Calculated properties

[rev-vdW-DF2//r2SCAN+rVV10] sixfold-coordinated site on the α-AlF3 (01-12) surface, reaction Al(py)2* + 3 F* → Al vacancy + AlF3(py)2(g) (py = pyridine) at a top Al atom (originally bonded to 6 F), 1.92 nm² cell (remark: not checked against measurements; a state may be metastable): E_des of the etch product = 4.46 eV